Computed values

transition-state theory on r²SCAN+rVV10 run on a-HfO2 (6.7 OH/nm²), reaction [C8H17S]* + Hf(NMe2)4 → NMe2* + [C8H17S]Hf(NMe2)3 (Hf(NMe2)4 = tetrakis(dimethylamido)hafnium) at a full inhibitor layer of 1-octanethiol (bound by OctSH + OH* → C8H17S* + H2O; 4.2 per nm²), less one molecule per cell,, 1.19 nm² cell, gas at 10 Pa (remark: not checked against measurements; from a constrained structure, not a true saddle; one patch of a glass that a learned potential made; the products lie above the transition state; with estimated vibrations) finished: Arrhenius activation energy at 250 °C, relative to the adsorbed state = 0.69 eV, base-10 logarithm of the Arrhenius A factor for reaction from the adsorbed precursor state in s⁻¹ at 250 °C = 7.5, log10 k_fwd (k_fwd in s⁻¹, adsorbed reactant) at 250 °C = 0.9, log10(k_rev/s⁻¹) at 250 °C = 12.8, log10 of the reactive sticking coefficient at 250 °C = -12.3
transition-state theory on rev-vdW-DF2//r²SCAN+rVV10 run on TiN(100) (clean surface), reaction Mo(cht)(CO)3 → Mo(cht)(CO)2* + CO* (and then CO leaves to the gas; Mo(cht)(CO)3 = tricarbonyl(cycloheptatriene)molybdenum) at a full inhibitor layer of acetylacetone (enol) (bound by Hacac → C5H7O2* + ½ H2; 3.4 per nm²), less one molecule per cell,, 1.78 nm² cell, gas at 10 Pa (remark: not checked against measurements; a spectator ligand has slipped on or left its metal; with estimated vibrations) finished: Arrhenius activation energy at 250 °C, relative to the adsorbed state = 1.29 eV, log10 k_fwd (k_fwd in s⁻¹, adsorbed reactant) at 250 °C = 0.7, log10(k_rev/s⁻¹) at 250 °C = 7.0, Ea,des of the gaseous product at 250 °C (Arrhenius) = 0.84 eV, log10 of the desorption rate constant of the gaseous product in s⁻¹ at 250 °C = 7.7, log10 of the reactive sticking coefficient at 250 °C = -17.0